DFT results

Task: estimate the HSEsol result for AlGa3P2As2 [P-1] (remark: doubtful: it includes the strain energy of another functional's geometry).
Answer: alloy formation enthalpy from the P21/m parent compounds Ga2PAs and Al2PAs -4.780 meV per atom